| Compound | Symmetry | Functional | Result |
|---|---|---|---|
| RbNa2BeF6 | C2/c | r²SCAN shifted to the HSE06 gap | long-wavelength refractive index 1.32; high-frequency dielectric constant ε∞ 1.73; refractive index at 589 nm 1.33; optical anisotropy Δn in the long-wavelength limit 0.129; refractive-index anisotropy at 589 nm 0.154; reciprocal dispersive power 29 |
| Na2SrPuF8 | I-4m2 | r²SCAN shifted to the HSE06 gap | long-wavelength refractive index 1.49; high-frequency dielectric constant ε∞ 2.22; refractive index at 589 nm 1.50; optical anisotropy Δn in the long-wavelength limit 0.011; refractive-index anisotropy at 589 nm 0.011; reciprocal dispersive power 68 |
| C₆H₂₂N₄O₁₆P₄Zn₄ | P-1 | r²SCAN+rVV10 shifted to the HSE06 gap | long-wavelength refractive index 1.63; high-frequency dielectric constant ε∞ 2.65; refractive index at 589 nm 1.64; optical anisotropy Δn in the long-wavelength limit 0.021; refractive-index anisotropy at 589 nm 0.022; reciprocal dispersive power 75 |
| barium actinium platinum oxide BaAc₂PtO₅ | P4/mbm | r²SCAN shifted to the HSE06 gap | long-wavelength refractive index 2.18; high-frequency dielectric constant ε∞ 4.75; refractive index at 589 nm 2.24; optical anisotropy Δn in the long-wavelength limit 0.016; refractive-index anisotropy at 589 nm 0.015; reciprocal dispersive power 25 |
| Li4DySc3Se8 | R-3m | r²SCAN shifted to the HSE06 gap | long-wavelength refractive index 2.59; high-frequency dielectric constant ε∞ 6.71; refractive index at 589 nm 2.84; optical anisotropy Δn in the long-wavelength limit 0.165; refractive-index anisotropy at 589 nm 0.264; direct-transition absorption onset at α = 1 × 10⁴ cm⁻¹ 2.94 eV |
| copper uranium sulfide Cu₂U₃S₇ | P6₃ | r²SCAN shifted to the HSE06 gap | long-wavelength refractive index 3.31; high-frequency dielectric constant ε∞ 10.9; refractive index at 589 nm 3.29; optical anisotropy Δn in the long-wavelength limit 0.237; refractive-index anisotropy at 589 nm 0.254; direct-transition absorption onset at α = 1 × 10⁴ cm⁻¹ 1.37 eV |
| strontium chromium americium oxide SrCrAmO₄ | I4mm | r²SCAN+U shifted to the HSE06 gap | long-wavelength refractive index 2.11; high-frequency dielectric constant ε∞ 4.46; refractive index at 589 nm 2.19; optical anisotropy Δn in the long-wavelength limit 0.084; refractive-index anisotropy at 589 nm 0.108; direct-transition absorption onset at α = 1 × 10⁴ cm⁻¹ 2.74 eV |
| CeErSe3 | Cmcm | r²SCAN+rVV10 shifted to the HSE06 gap | long-wavelength refractive index 2.61; high-frequency dielectric constant ε∞ 6.82; refractive index at 589 nm 2.73; optical anisotropy Δn in the long-wavelength limit 0.153; refractive-index anisotropy at 589 nm 0.005; direct-transition absorption onset at α = 1 × 10⁴ cm⁻¹ 1.56 eV |
| CuLu₂B₄O₁₀ | P2₁/c | r²SCAN shifted to the HSE06 gap | long-wavelength refractive index 1.82; high-frequency dielectric constant ε∞ 3.30; refractive index at 589 nm 1.83; optical anisotropy Δn in the long-wavelength limit 0.054; refractive-index anisotropy at 589 nm 0.060; reciprocal dispersive power 62 |
| cesium lanthanum neodymium selenide Cs₂LaNdSe₄ | P2/m | r²SCAN+rVV10 shifted to the HSE06 gap | long-wavelength refractive index 2.26; high-frequency dielectric constant ε∞ 5.12; refractive index at 589 nm 2.42; optical anisotropy Δn in the long-wavelength limit 0.090; refractive-index anisotropy at 589 nm 0.126; direct-transition absorption onset at α = 1 × 10⁴ cm⁻¹ 3.08 eV |
| cesium rubidium platinum fluoride CsRbPtF₆ | P-31c | r²SCAN shifted to the HSE06 gap | long-wavelength refractive index 1.50; high-frequency dielectric constant ε∞ 2.25; refractive index at 589 nm 1.51; optical anisotropy Δn in the long-wavelength limit 0.016; refractive-index anisotropy at 589 nm 0.017; reciprocal dispersive power 56 |
| strontium uranium oxide Sr₂UO₄ | Pbam | r²SCAN+U shifted to the HSE06 gap | long-wavelength refractive index 1.97; high-frequency dielectric constant ε∞ 3.89; refractive index at 589 nm 2.06; optical anisotropy Δn in the long-wavelength limit 0.091; refractive-index anisotropy at 589 nm 0.200; direct-transition absorption onset at α = 1 × 10⁴ cm⁻¹ 2.35 eV |
| SrSiP₂ | C2/c | r²SCAN shifted to the HSE06 gap | long-wavelength refractive index 2.82; high-frequency dielectric constant ε∞ 7.93; refractive index at 589 nm 3.12; optical anisotropy Δn in the long-wavelength limit 0.020; refractive-index anisotropy at 589 nm 0.041; direct-transition absorption onset at α = 1 × 10⁴ cm⁻¹ 2.26 eV |
| HgZn3S4 | P-43m | r²SCAN shifted to the HSE06 gap | long-wavelength refractive index 2.41; high-frequency dielectric constant ε∞ 5.79; refractive index at 589 nm 2.58; direct-transition absorption onset at α = 1 × 10⁴ cm⁻¹ 2.41 eV; calculated onset–gap separation (E_onset − E_gap) 0.02 eV; direct-transition absorption onset at α = 10 × 10⁴ cm⁻¹ 3.57 eV |
| C₁₀H₁₁NO₃S | P-1 | r²SCAN+rVV10 shifted to the HSE06 gap | long-wavelength refractive index 1.75; high-frequency dielectric constant ε∞ 3.06; refractive index at 589 nm 1.79; optical anisotropy Δn in the long-wavelength limit 0.288; refractive-index anisotropy at 589 nm 0.330; reciprocal dispersive power 25 |
| sodium bismuth scandium selenide Na₃Bi₂ScSe₆ | C2/m | r²SCAN+rVV10 shifted to the HSE06 gap | long-wavelength refractive index 2.95; high-frequency dielectric constant ε∞ 8.70; refractive index at 589 nm 3.42; optical anisotropy Δn in the long-wavelength limit 0.336; refractive-index anisotropy at 589 nm 0.610; direct-transition absorption onset at α = 1 × 10⁴ cm⁻¹ 2.66 eV |
| TlCdCl2F | P21/m | r²SCAN+rVV10 shifted to the HSE06 gap | long-wavelength refractive index 1.88; high-frequency dielectric constant ε∞ 3.54; refractive index at 589 nm 1.92; optical anisotropy Δn in the long-wavelength limit 0.051; refractive-index anisotropy at 589 nm 0.057; reciprocal dispersive power 29 |
| Ba3ScNp2O9 | Cm | r²SCAN shifted to the HSE06 gap | long-wavelength refractive index 2.03; high-frequency dielectric constant ε∞ 4.12; refractive index at 589 nm 2.08; optical anisotropy Δn in the long-wavelength limit 0.020; refractive-index anisotropy at 589 nm 0.024; direct-transition absorption onset at α = 1 × 10⁴ cm⁻¹ 3.30 eV |
| potassium sodium chromium oxide KNa₂CrO₄ | I222 | r²SCAN+U shifted to the HSE06 gap | long-wavelength refractive index 1.73; high-frequency dielectric constant ε∞ 3.00; refractive index at 589 nm 1.77; optical anisotropy Δn in the long-wavelength limit 0.032; refractive-index anisotropy at 589 nm 0.048; direct-transition absorption onset at α = 1 × 10⁴ cm⁻¹ 2.61 eV |
| C₆H₄BrCu₂N₅ | Cc | r²SCAN+rVV10 shifted to the HSE06 gap | long-wavelength refractive index 2.06; high-frequency dielectric constant ε∞ 4.23; refractive index at 589 nm 2.20; optical anisotropy Δn in the long-wavelength limit 0.464; refractive-index anisotropy at 589 nm 0.620; direct-transition absorption onset at α = 1 × 10⁴ cm⁻¹ 2.57 eV |
| silver rhodium sulfide AgRhS₂ | P3m1 | r²SCAN shifted to the HSE06 gap | long-wavelength refractive index 3.55; high-frequency dielectric constant ε∞ 12.6; refractive index at 589 nm 5.36; optical anisotropy Δn in the long-wavelength limit 0.179; refractive-index anisotropy at 589 nm 0.116; direct-transition absorption onset at α = 1 × 10⁴ cm⁻¹ 1.84 eV |
| La₃NSe₃ | C2/m | r²SCAN+rVV10 shifted to the HSE06 gap | long-wavelength refractive index 2.58; high-frequency dielectric constant ε∞ 6.67; refractive index at 589 nm 2.80; optical anisotropy Δn in the long-wavelength limit 0.080; refractive-index anisotropy at 589 nm 0.105; direct-transition absorption onset at α = 1 × 10⁴ cm⁻¹ 2.52 eV |
| potassium barium neptunium oxide KBa₄Np₃O₁₂ | Im-3m | r²SCAN shifted to the HSE06 gap | long-wavelength refractive index 1.95; high-frequency dielectric constant ε∞ 3.81; refractive index at 589 nm 2.00; reciprocal dispersive power 23; direct-transition absorption onset at α = 1 × 10⁴ cm⁻¹ 3.18 eV; calculated onset–gap separation (E_onset − E_gap) 0.02 eV |
| HfTeS4 | C2/m | r²SCAN+rVV10 shifted to the HSE06 gap | long-wavelength refractive index 3.39; high-frequency dielectric constant ε∞ 11.5; refractive index at 589 nm 4.60; optical anisotropy Δn in the long-wavelength limit 0.895; refractive-index anisotropy at 589 nm 2.300; direct-transition absorption onset at α = 1 × 10⁴ cm⁻¹ 1.63 eV |